{"formula": "ordered Hg₀.₈Cd₀.₂Se₀.₄Te₀.₆", "sg": "Imm2", "case": "(010) plane strained biaxially by +0.5%", "xc": "Stillinger-Weber (force field)", "remark": "without LO-TO splitting", "ω_max(Γ) [1/cm]": 228}
{"formula": "ZrIr₂SSe₅", "sg": "Cm", "case": "at p = 3 GPa", "xc": "r2SCAN+rVV10", "distance from Se to its farthest first-shell neighbor [Å]": 2.666, "volume change [%]": -6.379}
{"formula": "CuInPbTe3Se", "sg": "P1", "xc": "DFT-r2SCAN", "density ρ [g/cm³]": 6.173, "average nearest-neighbor distance [Å]": 2.564, "lattice parameter a [Å]": 6.098, "cell parameter along the b axis [Å]": 6.131, "unit-cell parameter c [Å]": 7.401, "average Pb-site bond length (4 nearest neighbors) [Å]": 2.868}
{"formula": "ordered Mg₀.₂₅Cd₀.₅Hg₀.₂₅Te", "sg": "Pm", "case": "at p = 6 GPa", "xc": "DFT-HSE06", "lattice parameter a [Å]": 7.624, "cell parameter along the b axis [Å]": 4.473, "unit-cell parameter c [Å]": 7.630, "density ρ [g/cm³]": 6.469, "average nearest-neighbor distance [Å]": 2.700, "shortest Hg–neighbor distance in the first coordination shell [Å]": 2.719}
{"formula": "BaSrBeAs₂", "sg": "Cm", "xc": "DFT-r2SCAN", "cell volume per atom [Å³/atom]": 29}
{"formula": "ordered PtSe₁.₂Te₀.₈", "sg": "P3m1", "case": "uniaxial strain ε = +1.5% along [112̄0]", "xc": "vdW-DF3-opt2", "density of states within about 0.4 eV of the Fermi energy [states/eV per atom]": 0.345}
{"formula": "Ga", "sg": "Cmcm", "case": "at p = 3 GPa", "xc": "DFT-PBEsol", "distance from Ga to its farthest first-shell neighbor [Å]": 2.856, "volume change [%]": -4.695}
{"formula": "Au2AgNiIn2", "sg": "C2", "xc": "PET-OMat-S (machine-learned potential)", "cell volume per atom [Å³/atom]": 19}